We ran OFR2 on Pt8B3C (P4/mmm) and found that its formation energy is 0.2 eV per atom.
When Ru2VSi (No. 225) (at p = 7.5 GPa) is calculated with HISS (remark: not the ground state), the calculated band gap is 0.0 eV.
We ran DFT (LDA) on Nb2C (P-31m) (on the lattice of W2C) and found that its density of states within about 0.2 eV of the Fermi level is 0.484 states/eV per atom.
When ilmenite-type zinc metatitanate is calculated with PBE0, the calculated smallest direct gap is 5.534 eV. In the lab, it shows a band gap of 3.06 eV.